Computed values

SiCl_ads + H_ads -> HCl_ads + Si_ads on NbSi$_{2}$(10$\bar{1}$2) (Si-terminated) / r2SCAN+rVV10//rev-vdW-DF2 (remark: the same calculation in rev-vdW-DF2 missed its lab check) / E$_{act}$ vs. separately adsorbed reactants 2.05 eV
reaction RhCp(CO)2* + O* → RhCp(CO)* + CO2* on Rh(211) / RPBE//rev-vdW-DF2 (remark: a bond is so stretched that an adsorbate may be little more than its pieces; the saddle is only one stage's, and another may be higher; the barrier may be far too high, as the path may not begin at the reactant's lowest pose; DFT didn't follow the whole path) / E$_{act}$ vs. separately adsorbed reactants 2.01 eV